1. polar orthorhombic (Pca21) ZrO2 with Al on 6.25% of the cation sites, Ce on 3.12% of the cation sites and compensating vacancies on 1.56% of the O sites, stress-free, one quasi-random Zr29Al2CeO63 cell, lowest unconstrained path found for polarization reversal in 32 formula units: LDA (remark: not checked against measurements) polarization reversal barrier 18.5 meV per formula unit
2. wurtzite-structure Al0.75Sc0.25N with 16.7% of its cation sites occupied by Ga, zero stress, one Al28Sc12Ga8N48 SQS supercell, coherent switching path through the planar layered-hexagonal structure: r2SCAN (remark: not checked against measurements) polarization reversal barrier 177.1 meV per formula unit, ΔE between final and initial polarization states, E_final − E_initial, with dopants kept on their original sites 4.7 meV per formula unit
3. wurtzite-structure AlN with 27.1% of its cation sites occupied by Sc, zero stress, one Al35Sc13N48 SQS supercell, coherent switching path through the planar layered-hexagonal structure: r2SCAN (remark: not checked against measurements) polarization reversal barrier 116.7 meV per formula unit, ΔE between final and initial polarization states, E_final − E_initial, with dopants kept on their original sites 3.0 meV per formula unit
4. polar orthorhombic (Pca21) ZrO2 with La on 3.12% of the cation sites and F on 1.56% of the anion sites, zero stress, single Zr31LaO63F SQS, homogeneous polarization switching via Pbcm, O ions crossing the cation planes: HSE06 on r²SCAN+rVV10 geometries (remark: not checked against measurements) polarization reversal barrier 158.9 meV per formula unit
5. wurtzite-structure AlN with 16.7% of its cation sites occupied by Gd, (0001) film, +3% biaxial strain, one Al40Gd8N48 SQS, lowest-barrier unconstrained switching path found, 48 f.u.: HSE06 on r²SCAN+rVV10 geometries (remark: not checked against measurements) polarization reversal barrier 50.1 meV per formula unit
6. polar orthorhombic (Pca2_1) HfO2, Sn on 6.25% of cation sites, uncompensated O vacancies on 3.12% of O sites, fully relaxed, one Hf30Sn2O62 SQS, uniform switching through the tetragonal P4_2/nmc structure: r2SCAN (remark: not checked against measurements; the tetragonal structure is distorted) polarization reversal barrier 76.7 meV per formula unit, ΔE between final and initial polarization states, E_final − E_initial, with dopants kept on their original sites 57.8 meV per formula unit, Ps along c (ΔP/2) 43.5 μC cm⁻²
7. polar o-HfO2 with 3.12% of the cations replaced by Ni and 1.56% of the O sites left vacant as compensation, stress-free, one SQS (Hf31NiO63), homogeneous switching, polar layers become spacers and spacers become polar: HSE06 on r²SCAN+rVV10 geometries (remark: not checked against measurements; may be too low, as this method's own top may lie elsewhere; another path to the same state is lower) polarization reversal barrier 57.2 meV per formula unit
8. Pca21-phase ZrO2 doped with 3.12% Y and 3.12% Ga (cation-site basis) and containing 1.56% compensating O vacancies (O-site basis), zero stress, single Zr30YGaO63 SQS, homogeneous polarization switching via Pbcm, O ions crossing the cation planes: r2SCAN (remark: not checked against measurements) polarization reversal barrier 131.2 meV per formula unit, ΔE between final and initial polarization states, E_final − E_initial, with dopants kept on their original sites 3.0 meV per formula unit, Ps along c (ΔP/2) 69.2 μC cm⁻²
9. polar o-HfO2 with 6.25% of the cations replaced by Bi and 1.56% of the O sites left vacant as compensation, stress-free, one SQS (Hf30Bi2O63), homogeneous switching, polar layers become spacers and spacers become polar: r²SCAN+rVV10 (remark: not checked against measurements) polarization reversal barrier 85.4 meV per formula unit, ΔE between final and initial polarization states, E_final − E_initial, with dopants kept on their original sites 27.4 meV per formula unit, Ps along c (ΔP/2) 48.7 μC cm⁻²
10. polar o-ZrO2 with 3.12% of the cations replaced by Ca and 1.56% of the O sites left vacant as compensation, (001) film with εxx = εyy = +2% in the film plane, one Zr31CaO63 SQS supercell, homogeneous reversal, former spacer layers carrying the polarization afterwards and former polar layers acting as spacers: LDA (remark: not checked against measurements) polarization reversal barrier 24.6 meV per formula unit, ΔE between final and initial polarization states, E_final − E_initial, with dopants kept on their original sites 13.7 meV per formula unit, Ps along c (ΔP/2) 46.3 μC cm⁻²
11. wurtzite-structure ZnO with 41.7% of its cation sites occupied by Mg, zero stress, single Zn28Mg20O48 SQS, lowest-energy unconstrained switching path found, 48 f.u. reversed: HSE06 on r²SCAN+rVV10 geometries (remark: not checked against measurements; its saddle is one of uniform reversal) polarization reversal barrier 56.6 meV per formula unit
12. wurtzite Al0.75Sc0.25N with substitutional Mg on 6.25% of cations, charge-compensated by N vacancies on 2.08% of the N sublattice, zero stress, single Al33Sc12Mg3N47 SQS, lowest-energy unconstrained switching path found, 48 f.u. reversed: r2SCAN (remark: not checked against measurements) polarization reversal barrier 63.9 meV per formula unit
13. wurtzite ZnO with Cd on 8.33% of the cation sites, stress-free, one quasi-random Zn44Cd4O48 cell, uniform polarization reversal through the layered hexagonal structure: r2SCAN (remark: not checked against measurements) polarization reversal barrier 114.9 meV per formula unit, ΔE between final and initial polarization states, E_final − E_initial, with dopants kept on their original sites 0.0 meV per formula unit, Ps along c (ΔP/2) 82.7 μC cm⁻²
14. polar orthorhombic (Pca21) Hf0.5Zr0.5O2 with Ge on 6.25% of the cation sites, (111) film at -2% biaxial strain, one quasi-random Hf15Zr15Ge2O64 cell, uniform polarization reversal through the tetragonal structure: LDA (remark: not checked against measurements; the tetragonal structure is distorted) polarization reversal barrier 22.1 meV per formula unit, ΔE between final and initial polarization states, E_final − E_initial, with dopants kept on their original sites -2.5 meV per formula unit, Ps along c (ΔP/2) 52.6 μC cm⁻²
15. wurtzite-structure AlN with 8.33% of its cation sites occupied by B, Al44B4N48 SQS (one configuration), (0001) film strained biaxially by +1%, homogeneous +P to -P or reverse switching through the layered hexagonal structure: r²SCAN+rVV10 (remark: not checked against measurements) polarization reversal barrier 341.2 meV per formula unit, ΔE between final and initial polarization states, E_final − E_initial, with dopants kept on their original sites 0.0 meV per formula unit
16. polar o-ZrO2 with 6.25% of the cations replaced by Y and 1.56% of the O sites left vacant as compensation, (111) film with εxx = εyy = -1% in the film plane, one Zr30Y2O63 SQS supercell, homogeneous reversal, former spacer layers carrying the polarization afterwards and former polar layers acting as spacers: r2SCAN (remark: not checked against measurements) polarization reversal barrier 33.4 meV per formula unit, ΔE between final and initial polarization states, E_final − E_initial, with dopants kept on their original sites 17.7 meV per formula unit, Ps along c (ΔP/2) 47.8 μC cm⁻²
17. polar orthorhombic (Pca21) ZrO2 with Sr on 3.12% of the cation sites and compensating vacancies on 1.56% of the O sites, (001) film at -1% biaxial strain, one quasi-random Zr31SrO63 cell, uniform polarization reversal with the polar and spacer layers swapping roles: HSE06 on r²SCAN+rVV10 geometries (remark: not checked against measurements) polarization reversal barrier 45.5 meV per formula unit
18. Pca21-phase Hf0.5Zr0.5O2 doped with 3.12% Al and 3.12% Y (cation-site basis) and containing 1.56% compensating O vacancies (O-site basis), zero stress, single Hf15Zr15AlYO63 SQS, homogeneous polarization switching via Pbcm, O ions crossing the cation planes: HSE06 on r²SCAN+rVV10 geometries (remark: not checked against measurements) polarization reversal barrier 164.3 meV per formula unit
19. polar orthorhombic (Pca2_1) Hf0.5Zr0.5O2, Si on 3.12% of cation sites, uncompensated O vacancies on 1.56% of O sites, zero stress, single Zr16Hf15SiO63 SQS, homogeneous polarization switching via Pbcm, O ions crossing the cation planes: r²SCAN+rVV10 (remark: not checked against measurements) polarization reversal barrier 154.2 meV per formula unit, ΔE between final and initial polarization states, E_final − E_initial, with dopants kept on their original sites 9.6 meV per formula unit, Ps along c (ΔP/2) 69.9 μC cm⁻²
20. wurtzite-structure AlN with 29.2% of its cation sites occupied by Sc, zero stress, one Al34Sc14N48 SQS supercell, coherent switching path through the planar layered-hexagonal structure: LDA (remark: not checked against measurements) polarization reversal barrier 64.8 meV per formula unit, ΔE between final and initial polarization states, E_final − E_initial, with dopants kept on their original sites 2.1 meV per formula unit
21. polar o-Hf0.5Zr0.5O2 co-doped on the cation sublattice with Y (6.25%) and Ta (6.25%), zero stress, single Hf14Zr14Y2Ta2O64 SQS, homogeneous polarization switching via Pbcm, O ions crossing the cation planes: r²SCAN+rVV10 (remark: not checked against measurements) polarization reversal barrier 143.8 meV per formula unit, ΔE between final and initial polarization states, E_final − E_initial, with dopants kept on their original sites 0.2 meV per formula unit, Ps along c (ΔP/2) 67.4 μC cm⁻²
22. polar orthorhombic (Pca21) ZrO2 with Ta on 12.5% of the cation sites and N on 6.25% of the anion sites, fully relaxed, one Zr28Ta4O60N4 SQS, uniform switching through the tetragonal P4_2/nmc structure: HSE06 on r²SCAN+rVV10 geometries (remark: not checked against measurements) polarization reversal barrier 46.2 meV per formula unit
23. polar orthorhombic (Pca21) HfO2 with W on 6.25% of the cation sites and compensating vacancies on 3.12% of the cation sites, stress-free, one quasi-random Hf29W2O64 cell, uniform polarization reversal with the polar and spacer layers swapping roles: LDA (remark: not checked against measurements) polarization reversal barrier 123.3 meV per formula unit, ΔE between final and initial polarization states, E_final − E_initial, with dopants kept on their original sites 6.7 meV per formula unit, Ps along c (ΔP/2) 59.2 μC cm⁻²
24. polar orthorhombic (Pca21) HfO2 with Ga on 12.5% of the cation sites and Nb on 12.5% of the cation sites, stress-free, one quasi-random Hf24Ga4Nb4O64 cell, uniform polarization reversal with the polar and spacer layers swapping roles: r2SCAN (remark: not checked against measurements) polarization reversal barrier 12.2 meV per formula unit, ΔE between final and initial polarization states, E_final − E_initial, with dopants kept on their original sites 9.7 meV per formula unit, Ps along c (ΔP/2) 35.4 μC cm⁻²